When c-titanium(IV) sulfide (under biaxial strain of -0.75% in the (110) plane) is calculated with GFN1-xTB (tight binding), the min. optical phonon freq. at Γ (imag. as negative) is 17.53 cm^-1.

When Ti3Ru (Cmcm) is calculated with GGA-PBEsol, the mean atomic volume is 15.1 Å³/atom.

When Y3GaSe2 (Immm) is calculated with HSE03 (remark: without LO-TO splitting), the highest optical phonon frequency at Γ is 208 cm^-1.

We ran GGA-PBEsol on Rb2SO2F4 (I4/mmm) (remark: without LO-TO splitting) and found that its highest optical phonon frequency at Γ is 1143 cm^-1.